{"formula": "wurtzite ZnO", "sg": "P63mc", "case": "interstitial Li, charge +1, atom: Zn with 4 O at 1.90 to 2.05 Å and 1 Li at 2.40 Å, 2.4 Å from the defect", "xc": "HSE06 ΔSCF on r²SCAN geometries", "remark": "such values missed their lab check, which had only other elements", "Zn 2p BE shift vs. pristine crystal [eV]": 0.74}
{"formula": "a-InGaZnO4 at a low density of 5.53 g/cm³", "case": "Zn atom (with a share of the trapped electrons; neighbours O at 1.88 Å; H at 1.64 Å; nearest metal In at 2.58 Å; 1.64 Å from the defect) at an O vacancy holding one H (charge -1; as H on metal; the missing O was bonded to 1 Ga and 2 Zn; nearest metals Zn at 1.8 Å, Zn at 2.5 Å, Ga at 2.7 Å, Zn at 3.4 Å and Ga at 3.8 Å)", "xc": "HSE06 ΔSCF on r²SCAN geometries", "remark": "not checked against measurements; a learned potential made the glass; metals trap two of the electrons, and in HSE06 such forms are almost never as stable as charge +1; without the cell's charged background, about 0.2 eV higher per unit of positive charge", "XPS chemical shift ΔE_b of the Zn 2p level relative to its mean in the defect-free film [eV]": 0.58}